[harmonic transition-state theory on r²SCAN+rVV10//rev-vdW-DF2] reaction Ru(PhEt)(chd)* → Ru(cyclo[C(CHCH3)CHCHCHCHCH])(chd)* + H* on Ru(0001) precovered with 5.0 H per nm², 1.59 nm² cell, PhEt: ethylbenzene, chd: 1,3-cyclohexadiene (remark: the same calculation in rev-vdW-DF2 missed its lab check on clean surfaces' barriers; the search may have missed a lower arrangement of the layer; may be too fast, as any rise to the separated fragments isn't counted): log10 of the forward rate coefficient in s⁻¹ at 200 °C = 10.9, log10 of the forward rate coefficient in s⁻¹ at 300 °C = 11.3, log10 of the forward rate coefficient in s⁻¹ at 400 °C = 11.6
[harmonic transition-state theory on RPBE//rev-vdW-DF2] surface step SiH2OC(CH3)(CHC(CH3)(O))* → SiHOC(CH3)(CHC(CH3)(O))* + H* on the Mo(110) surface: log10 of the forward rate coefficient in s⁻¹ at 200 °C = 12.3, log10 of the forward rate coefficient in s⁻¹ at 300 °C = 12.5, log10 of the forward rate coefficient in s⁻¹ at 400 °C = 12.6, log10(k_rev/s⁻¹) at 300 °C, per site at unit coverages = 10.2